DFT results

Within DFT-r2SCAN, a neutral Tl-on-Br antisite (next to 1 In, 2 Rb and 3 Tl) in monoclinic RbTl<sub>2</sub>InBr<sub>4</sub> in P2/m (supercell of 32 atoms) (remark: doubtful) is found to have a net spin magnetization integrated over the cell of 2.002 Bohr magnetons and a maximum local spin moment of 0.284 Bohr magnetons.

The (11-20) surface of LiLuTe2 in P-3m1 (4.2 Å film) was studied in DFT-PBEsol, where its surface energy per unit area equals 0.43 J m⁻².

hexagonal RuSn<sub>8</sub> in P-62m was studied in DFT-r2SCAN, where its unit-cell edge length a equals 7.946 Å, its lattice parameter c equals 4.205 Å, its crystal density equals 7.588 g/cm3, its ⟨d<sub>NN</sub>⟩ equals 2.871 Å and its ⟨d<sub>NN</sub>⟩ for Sn equals 2.880 Å.

Within r²SCAN+rVV10, tetragonal YTi<sub>2</sub>Co<sub>2</sub> (100) in I4/mmm (16.4 Å thick layer) is found to have an electronic DOS in a window of about ±0.2 eV centered on the Fermi energy of 0.884 states/eV per atom.

Within r²SCAN+rVV10, neutral interstitial B in hexagonal CrB<sub>2</sub> in P6<sub>3</sub>/mmc (supercell of 48 atoms) is found to have an electronic DOS in a window of about ±0.4 eV centered on the Fermi energy of 0.303 states/eV per atom.

Within DFT-PBEsol, orthorhombic NiPS (010) in Pca2<sub>1</sub> (11.0 Å thick layer) is found to have a work function Φ of 5.07 eV.

Within DFT-PBEsol, L21 TiPd<sub>2</sub>Sn (110) (6.8 Å thick layer) is found to have a work function Φ of 4.48 eV.

Within DFT-PBEsol, hexagonal Ag<sub>3</sub>ZnIn<sub>3</sub> (0001) in P6<sub>3</sub>/mmc (11.1 Å thick layer) is found to have a surface energy per unit area of 0.83 J m⁻².

triclinic Cu<sub>4</sub>Cd<sub>2</sub>Si<sub>2</sub>Te<sub>7</sub>Se in P1 was studied in DFT (LDA) (remark: doubtful: it includes the strain energy of another functional's geometry), where its E<sub>form</sub> equals -0.06 eV atom⁻¹.

A P substitutional on Se in cubic Ni<sub>3</sub>Bi<sub>2</sub>Se<sub>2</sub> in I2<sub>1</sub>3 (sublattice concentration 1/8) was studied in DFT-PBEsol, where its substitution energy E<sub>sub</sub> equals 0.24 eV.

Within MS0, the (010) surface of RuSn4 in Ccce (11.8 Å film) is found to have an electronic DOS in a window of about ±0.2 eV centered on the Fermi energy of 0.707 states/eV per atom.

tetragonal Zr<sub>4</sub>Ir<sub>4</sub>FeCoNi<sub>2</sub>Al<sub>4</sub> in I-42m was studied in DFT-PBEsol, where its atomic volume equals 14.8 Å³/atom.

Within N12, trigonal ScCo<sub>2</sub>ZnGe<sub>2</sub> in P-3m1 is found to have an electronic DOS in a window of about ±0.4 eV centered on the Fermi energy of 0.675 states/eV per atom.

orthorhombic Y<sub>2</sub>Ni<sub>2</sub>Sn in Immm was studied in HSE12, where its computed energy gap equals 0.00 eV.

μ-Ta<sub>7</sub>Ni<sub>6</sub> (10-11) (4.2 Å thick layer) was studied in r²SCAN+rVV10, where its computed energy gap equals 0.00 eV.

monoclinic TiSn<sub>2</sub>S<sub>2</sub>TeSe<sub>3</sub> in Cm was studied in PET-OMat-S (machine-learned potential) (remark: doubtful: it includes the strain energy of another functional's geometry), where its ΔH<sub>mix</sub> relative to TiSn<sub>2</sub>S<sub>2</sub>Se<sub>4</sub> (C2/m) and TiSn<sub>2</sub>S<sub>2</sub>Te<sub>4</sub> (C2/m) equals -0.927 meV atom⁻¹.

tetragonal TaNbPd in P4/nmm was studied in DFT-r2SCAN, where its atomic volume equals 16.9 Å³/atom.

A (001) surface slab of Ta<sub>2</sub>Rh<sub>2</sub>In (slab thickness of about 8 Å, indexed in the ordered cell, Ta atoms nearest the surface replaced with Mo) was studied in PBEsol+SOC, where its work function Φ equals 4.33 eV.

Within EAM (force field), Cu2Ag2Al3 in P1 is found to have an atomic volume of 15.6 Å³/atom.

Neutral interstitial S in trigonal ordered PtS<sub>0.8</sub>Se<sub>1.2</sub> in P-3m1 (supercell of 45 atoms) was studied in HSE06+D3(BJ), where its computed largest energy gap near the Fermi level equals 0.429 eV and its computed occupied-unoccupied gap equals 0.429 eV.

A neutral Sr vacancy in Sr2HgO2Br2 in C2/m (28-atom cell) was studied in DFT-HSE06, where its computed largest energy gap near the Fermi level equals 2.587 eV, its computed occupied-unoccupied gap equals 1.466 eV, its net spin magnetization integrated over the cell equals 2 Bohr magnetons and its maximum local spin moment equals 0.818 Bohr magnetons.

Within r²SCAN+D3(BJ)-ATM, the (0001) surface of Mg4Cu2Zn in R-3m (21.1 Å film) is found to have a computed energy gap of 0.00 eV.

Within DFT-HSE06, a Si substitutional on As (site 1 of 2) in trigonal ordered InP<sub>0.75</sub>As<sub>0.25</sub> in P3m1 (sublattice concentration 1/6) is found to have a computed largest energy gap near the Fermi level of 0.678 eV and a computed occupied-unoccupied gap of 0.000 eV.

tetragonal BaIrPtGa<sub>2</sub> in P4/nmm was studied in DFT-PBEsol, where its E<sub>form</sub> equals -0.64 eV atom⁻¹.